Computed values

At the HSE level, Sm2MgZrO6 in P21/c (remark: 4f levels left out) shows a theoretical smallest valence-to-conduction band separation at the same k-point of 6.17 eV.

At the r²SCAN level, CsBaHf₄Sb₄N₂ in P4/mmm, No. 123 shows a formation enthalpy of -1.11 eV per atom.

At the r²SCAN level, PdCu₂Zn₅ in I4/mmm, No. 139 shows a mass density of 8.84 g/cc, an energy relative to the most stable decomposition products of 15 meV/atom, a cohesion energy of 2.64 eV per atom and a DOS at EF of 0.26 per eV per atom.

At the r²SCAN level, BaIrZn₃ in Imma, No. 74 shows a mean atomic volume of 22.5 Å³/atom.

At the r²SCAN level, Be₄ZrN₄ in P4/nbm, No. 125 shows a bulk modulus of 188 GPa.

According to r²SCAN, a (0001) slab of Co₃Pt₄ in R-3m, No. 166 has an electron work function of 4.94 eV.

According to r2SCAN+D4, NiPtP₄ in P-1, No. 2 has a bulk modulus of 135 GPa.

At the r2SCAN+rVV10 level, CaSc₂HfTe₆ in C2/m, No. 12 shows a net magnetic moment μ of 0.00 μ_B/atom.